Simulation summary

We ran optB86b-vdW on r2SCAN geometries on solute Co atoms in ZrSi2 (space group #63) (rich limits from the elemental reference phases or the onset of spontaneous vacancy formation, neglecting secondary compound phases) (remark: the same calculation in r2SCAN missed its lab check) and found that its equilibrium activation energy for diffusion by the Zr vacancy mechanism, relative to its most stable site (Zr-rich limit) is 10.54 eV, its Q (V_Si mechanism, equilibrium, Zr-rich, from the most stable site) is 2.19 eV, its Q (V_Zr mechanism, equilibrium, Si-rich, from the most stable site) is 6.52 eV and its equilibrium activation energy for diffusion by the Si vacancy mechanism, relative to its most stable site (Si-rich limit) is 4.20 eV.

When an added Sb atom in a-SiBCN (8% H) (charge: 0, configurational average over supercells) is calculated with r²SCAN (remark: the glass is a bond-switching model; the guest binds to a flaw of the glass in some cells), the Bader charge of Sb in the initial state of the migration is 0.51 e, the total magnetisation at the starting point of the migration path is 1 μB, the nearest-neighbour distance of Sb in the initial state of migration is 2.11 Å and the deformation energy of the glass, initial site of the hop is 0.70 eV.